Pb₂PtNi (P3̄m1, trigonal); r2SCAN; shear modulus 39 GPa; Young's modulus 104 GPa
Fe₃CrSi₄ (R3, rhombohedral), temperature: 600; Boltzmann equation in PET-OMat, on a structure that the potential relaxed and DFT didn't (remark: without scattering by electrons or spins; metallic, and in good metals electrons carry most of the heat; the lattice part leaves out scattering by electrons, so may be too high); BTE-calculated LTC along the b axis at 600 K using a machine-learning force field (MLFF) 6.23 W/(m·K); c-axis lattice thermal conductivity at 600 K from the Boltzmann transport equation with a machine-learned potential 6.32 W/(m·K)
GaAlTeO6 (P42nm), (101) surface; r2SCAN; surface energy γ 1.38 J/m2
Cs4PrDy2BiSeS7 (P3m1); r2SCAN; density 5.14 g/cm3; energy relative to competing phases 9 meV per atom